formula	system	method	result
gaseous InF2(NH2)⁺	doublet, cation of: amidodifluoroindium	ωB97X-D3(BJ)	In–F distance (center to ligand) 1.879 Å; In–N interatomic distance 2.228 Å; θ(F–In–F) 155 deg; smallest F–In–N bond angle 102 deg; largest fluorine–indium–nitrogen bond angle 103 deg
intermediate in the gas-phase formation of InClF2 and Al(CH3)2F from InF3 and Al(CH3)2Cl via ligand exchange	2S+1 = 1, both reactant-side and product-side bonds present	ωB97X-D3(BJ)	r(In–F) of the scissile bond 2.12 Å; Mayer bond order (MBO) of the In–F bond cleaved during the reaction 0.33; r(Al–Cl) of the scissile bond 2.40 Å; Mayer bond order (MBO) of the Al–Cl bond cleaved during the reaction 0.53; In-Cl internuclear distance for the bond formed in going from reactants to products 2.40 Å; Mayer bond order of the In–Cl bond formed in the reaction 0.61
gaseous InFI⁻	singlet, anion of: fluoroiodoindium	ωB97X-D3(BJ)	In–F interatomic distance 2.063 Å; In–I interatomic distance 2.903 Å; ∠F–In–I 97 deg
gaseous InF2Br⁺	doublet, cation of: bromodifluoroindium	ωB97X-D3(BJ)	In–F distance (center to ligand) 1.873 Å; In–Br interatomic distance 2.684 Å; smallest Br–In–F bond angle 100 deg; largest bromine–indium–fluorine bond angle 101 deg; θ(F–In–F) 159 deg
gaseous InFCl2	-	PBE0-D3(BJ)	d(In-F), centre to ligand 1.927 Å; d(In-Cl), centre to ligand 2.287 Å; intrinsic atomic orbital charge on the central In 1.26 e; QTAIM atomic charge q(In) at the central atom 1.77 e
the gas-phase protolysis InF3 + N2H4 → In(NH2NH)F2 + HF	-	ωB97X-D3(BJ)	reacting In-F bond length in reactant 1 1.92 Å; Mayer bond index for the In-F bond that reacts in the first reactant 0.91; Hirshfeld stockholder charge of the first reactant's indium atom 0.99 e; reacting H-N bond distance in reactant 2 1.02 Å; Mayer bond order (MBO) of the reactive H–N bond in the second reactant 0.99